Q: What does r²SCAN+rVV10 give for interstitial potassium (K_i) in 1T-hafnium(IV) sulfide [P-3m1]?
A: The distance between K and its nearest neighbor S in the +1 charge state is 2.77 Å.